compound; case; functional; remark; result
Be-doped layered hexagonal ZnO (8.33% of cation sites, layers held flat); on a wurtzite-phase (0001) template at +3% epitaxial strain, single quasirandom Zn44Be4O48 supercell; DFT-LDA; not checked against measurements; "unit-cell parameter a 3.236 Å; c-axis lattice parameter 4.627 Å"
theta-Al2O3; Si_Al defect, q = 0, S = 1/2, 4-fold coordinated Al site with a mean O–Al distance of 1.77 Å, approximate C1 symmetry; r²SCAN on HSE06 geometries; this charge is never the stable one; "net spin magnetization summed over all Al sites 0.22 electrons; net spin magnetization summed over all O sites 0.41 electrons; net spin magnetization summed over all Si sites 0.37 electrons"